First-principles data

crystal  case  method  remark  result
amorphous indium gallium oxide with an atomic In:Ga ratio of 1:5  H atom (of a hydroxyl; nearest O at 0.973 and 2.00 Å; its O has Ga at 1.88 Å (which has 4 O), In at 2.14 Å (6 O)) at interstitial H (charge +1; as a hydroxyl; nearest metals Ga at 2.4 Å, Ga at 2.6 Å, In at 2.7 Å, Ga at 2.9 Å and Ga at 3.6 Å)  LAK on r2SCAN geometries  such values missed their lab check, which had only other elements; a learned potential made the glass  quadrupolar coupling C_Q(²H) 0.269 MHz; electric field gradient asymmetry parameter 0.06
water-induced splitting of the Si–N linkage of Si(NH2)2F-NHSiH3 (a molecular model of silicon nitride) in aqueous media  in neat water with 2 additional explicit waters, associative route  DLPNO-CCSD(T)/CBS//B3LYP-D4 plus ωB97M-V/SMD solvation  this method missed its lab check  ΔG of adduct intermediate IM4 with respect to the separate reactants at 25 °C 14.9 kJ/mol; G(TS5, Si–N cleavage) − G(separated reactants) at 25 °C 37.8 kJ/mol; Gibbs free energy change from the separated reactants to the product complex at 25 °C -58.6 kJ/mol
O interstitial in amorphous In-Ga-Zn-O (In:Ga:Zn = 5:1:6)  at a site where it rests at charge 0 as a peroxide ion, with O bonded to Zn at 1.97 Å, Zn at 1.99 Å, and O bonded to In at 2.15 Å, In at 2.24 Å  HISS  a learned potential made the glass; not checked against measurements, and a related check on crystals missed; one site in one model  E_CBM - E(2-/0) 0.79 eV; E(2-/0) - E_VBM 2.31 eV
bare Ru(0001)  tricarbonyl(1,3-cyclohexadiene)ruthenium adsorbed on a full inhibitor layer of butanethiol (bound by BuSH → C4H9S* + ½ H2; 5.7 per nm²), less one molecule per cell,, 1.57 nm² cell, gas at 10 Pa  transition-state theory on r2SCAN+rVV10  not checked against measurements; with estimated vibrations  log10 of the equilibrium fractional coverage by the intact molecule at 250 °C, ignoring reactions -10.3